Simulation summary

Task: estimate the PBEsol on HSE06 geometries result for a N atom occupying an O lattice site in IGZO (space group No. 10) (Ga and Zn ordered in rows, charge 0, spin 1/2, on the O site with 2 Ga and 2 Zn at a mean 2.03 Å, about Cs symmetry).
Answer: spin population summed over all Ga atoms -0.01 electrons, spin population summed over all In atoms 0.00 electrons, spin population summed over all N atoms 0.73 electrons, spin population summed over all O atoms 0.23 electrons and spin population summed over all Zn atoms 0.05 electrons

Task: estimate the DD-PBE0 on HSE06 geometries result for a Ti atom occupying a Ga lattice site adjacent to a missing Ga atom in β-gallium oxide (charge 0, spin 1, on the Ga site with 4 O at a mean 1.84 Å and the Ga site with 4 O at a mean 1.84 Å, about C2h symmetry).
Answer: spin population summed over all Ga atoms -0.03 electrons, spin population summed over all O atoms 2.03 electrons and spin population summed over all Ti atoms 0.00 electrons